At the r2SCAN meta-GGA level, AlCr8V3 (P3m1, No. 156) shows an ε2 at 3 eV excluding the intraband (Drude) term of 29 and an ε2 at 5 eV excluding the intraband (Drude) term of 8.9.
At the r2SCAN meta-GGA level, TiPuO3Cl (C2/m, No. 12) shows a valence-band effective DOS at 300 K of 1.2e+21 cm^-3 and a VB1–VB2 splitting in the spin channel of the VBM of 0.00 eV.
At the HSE06 hybrid DFT level, AmLiO2 (Pnma, No. 62) shows a theoretical energy band gap of 2.23 eV.
At the r²SCAN+rVV10 level, Bi4Y2LaCa (P2/m, No. 10) shows a stiffness coefficient c46 of 18.8 GPa.
According to r²SCAN+rVV10, Cs2KAg3As2 (R-3m) has a DOS effective mass md* of the conduction band of 0.62 m₀, a NC (300 K) of 1.2e+19 cm^-3, an energy difference between the first and second conduction bands of 0.39 eV, an effective mass of a hole (m*h) of 1.4 m₀, a hole DOS effective mass of 4.3 m₀ and a valence-band effective DOS at 300 K of 2.3e+20 cm^-3.
At the r2SCAN meta-GGA level, Y6Pt5Ag (Immm) shows an average QTAIM atomic volume of Y of 14.7 Å3, an average QTAIM atomic volume of Pt of 28.9 Å3 and an average QTAIM atomic volume of Ag of 24.5 Å3.
According to r2SCAN meta-GGA, PdFeTi2 (P4/mmm, No. 123) has a largest spin magnetic moment in an atom-centered sphere of 1.94 Bohr magnetons.
At the r²SCAN+U level, CoRbF4 (P-1, No. 2) shows an average QTAIM atomic volume of Rb of 26.0 Å3, an average QTAIM atomic volume of Co of 7.3 Å3 and an average QTAIM atomic volume of F of 15.1 Å3.
At the r2SCAN meta-GGA level, the 151Eu Mössbauer effect in Al4EuBaO8 (P-31m, No. 162) shows a Eu IS vs. EuF3 of -14.2 mm/s, a signed quadrupole coupling constant (QCC) of Eu of -15.29 mm/s, an EFG tensor eigenvalue Vzz for Eu of -12.2 ×10²¹ V/m² and a quadrupole asymmetry parameter for europium of 0.00.
According to r2SCAN meta-GGA, AuY4O7 (C2/m, No. 12) has an average net Bader charge per Y atom of 2.21 e, an average net Bader charge per Au atom of 0.71 e and an average net Bader charge per O atom of -1.37 e.
According to r2SCAN meta-GGA, TiMnN2 (Pnma, No. 62) has a Ti quadrupolar coupling magnitude of 10.8 MHz and a max. NQR freq. (Ti) of 2.13 MHz.
At the r2SCAN meta-GGA level, Rh2NiNa2S6 (C2/m, No. 12) shows an electron effective mass of 1.20 m₀.
According to r2SCAN meta-GGA, AuCa2Sr3 (Immm, No. 71) has a Drude plasma frequency of 3.00 eV, a Fermi velocity vF (rms) of 4.41 ×10⁵ m/s, a figure of merit ρ0λ of 25.9 ×10⁻¹⁶ Ω m², a plasma frequency along the direction where it is lowest of 2.75 eV, a plasma frequency along the direction where it is highest of 3.38 eV and a ρλ along the most favorable axis of 20.6 ×10⁻¹⁶ Ω m².
At the r2SCAN meta-GGA level, Zn8Au3Pd (P1, No. 1) shows a bulk resistivity times mean free path along the axis where the product is largest of 16.7 ×10⁻¹⁶ Ω m².
According to r²SCAN shifted to the HSE06 gap, ZrAlCuS4 (Imma, No. 74) has a long-wavelength refractive index of 3.04, a clamped-ion dielectric permittivity ε(∞) of 9.22, a refractive index at 589 nm of 3.12, a static electronic birefringence of 0.295, a Δn at 589 nm of 0.426 and a threshold energy for direct absorption of 1 per micrometer of 0.93 eV.
At the r2SCAN meta-GGA level, pyrochlore Ru2Tl2O7 shows an O 2p orbital occupancy per atom of 4.8 and a normalized first moment of the occupied O 2p projected density of states about the VBM of -4.30 eV.